DFT results

low-density amorphous InGaZnO4 (4.75 g/cm³), H atom (neighbours Ga at 1.57 Å (which has 3 O); nearest O at 2.73 and 2.86 Å) at an O vacancy holding one H (charge +1; as H on metal; the missing O was bonded to 2 In and 1 Ga; nearest metals Ga at 1.7 Å, In at 2.1 Å, Zn at 3.3 Å, In at 3.4 Å and In at 3.6 Å); LAK on r2SCAN geometries (remark: such values missed their lab check, which had only other elements; a learned potential made the glass; includes a lasting rearrangement of the glass); quadrupolar coupling C_Q(²H) 0.073 MHz; quadrupole asymmetry parameter η 0.06